crystal & case & theory & remark & initial-state O 1s binding energy relative to the average for oxygen in the defect-free film [eV] & initial-state contribution to the O 1s binding energy shift, referenced to the same atom with no defect present [eV] \\
\hline
a-InGaZnO4 (low density, 4.75 g/cc) & O atom (bonded to 2 In, 1 Ga and 1 Zn; 2.77 Å from the defect) at an O vacancy holding two H (charge +2; as one H on metal and a hydroxyl; the missing O was bonded to 1 In and 3 Zn; nearest metals Zn at 1.9 Å, In at 1.9 Å, Zn at 2.0 Å, Zn at 3.1 Å and Zn at 3.2 Å) & r2SCAN & not checked against measurements; a learned potential made the glass; without the cell's charged background, about 0.2 eV higher per unit of positive charge; with the core hole its sign may differ & 0.33 & -0.01 \\